{"formula": "tetragonal RuPt2CuAl2", "sg": "P-4m2, #115", "xc": "r2SCAN+SOC", "formation energy from the elements [eV atom⁻¹]": -0.3}